| compound | symmetry | case | method | remark | result |
|---|---|---|---|---|---|
| IrIn8O8 | I4/mmm | Pb substituting for In (site 2 of 2), 1 in 16 | DFT (PBEsol) | - | D(E) averaged from about 0.4 eV below to about 0.4 eV above E_F 0.270 states/eV per atom; net spin magnetization integrated over the cell 0.000 μB; largest on-site spin moment 0.000 μB |
| TiRhCu | I4mm | neutral Ti vacancy, 27-atom cell, from the pure elements | MACE-MPA-0 (machine-learned potential) | - | energy of formation 3.21 eV |
| tetragonal Cs2PdH2 | #139 | - | revPBE0 | - | computed largest E_g near the Fermi energy 2.760 eV; computed HOMO-LUMO gap 2.760 eV |
| tetragonal VNi6Si | #123 | Ni_Si (q = 0), calculated in a cell of 32 atoms | DFT (r2SCAN) | - | D(E) averaged from about 0.4 eV below to about 0.4 eV above E_F 0.784 states/eV per atom; spin polarization near E_F -9.81 %; net spin magnetization integrated over the cell 1.054 μB; largest on-site spin moment 0.727 μB |
| monoclinic PbS | #11 | Au_Pb (6-fold site), 1/16 substitution | MS0 | doubtful: it includes the strain energy of another functional's geometry | substitutional energy 1.78 eV |
| trigonal GaAl3N2P2 | #156 | (11-20) face, slab thickness = 5.2 Å | hybrid DFT (HSE06) | - | CBM depth below vacuum 3.70 eV |
| tetragonal Y4Ga2N | #139 | - | DFT (PBEsol) | - | D(E) averaged from about 0.2 eV below to about 0.2 eV above E_F 0.501 states/eV per atom; shear modulus (VRH average) 36.06 GPa; Hill Young's modulus E_H 93.79 GPa; C11 174.3 GPa; C12 27.66 GPa; C13 44.10 GPa |
| tetragonal Pt5CdP | #123 | P_Pt (q = 0) (11-fold site), 28-atom host supercell, chemical potentials taken from the elemental phases | PBEsol+SOC | doubtful: it includes the strain energy of another functional's geometry | energy of formation 0.71 eV |